Computed values

Task: estimate the r²SCAN result for Hf segregated to the coincidence interface between Mo(110) and TiN(001) (areal solute density 1/0.84 nm⁻², commensurate 12:10 surface cells, θ = 26.2°, ε(TiN) = -1.9%, -4.1%) (remark: not checked against measurements; an idealized interface, with no sites tried inside the TiN; the fracture surfaces are metastable).
Answer: free-surface segregation energy from a substitutional site in bulk Mo (negative if bound) (solute on the Mo fracture surface) -0.91 eV

Task: estimate the r²SCAN result for Hf at the bcc Mo Σ5 (210)[001] symmetric tilt GB (solute coverage of one atom per 0.89 nm²) (remark: not checked against measurements).
Answer: free-surface segregation energy from a substitutional site in bulk Mo (negative if bound) (solute left where the cleavage finds it) -0.72 eV

Q: What does r2SCAN+rVV10 give for Cu at the CSL interface of Mo(110) with two graphene layers (one solute atom per 1.12 nm², matched at 16:22 surface cells, rotated by 6.2°, graphene strained by -0.1% and -2.6%) (remark: not checked against measurements; an idealized interface, with no sites tried inside the graphene)?
A: The free-surface segregation energy from a substitutional site in bulk Mo (negative if bound) (solute on the graphene fracture surface) is 2.32 eV.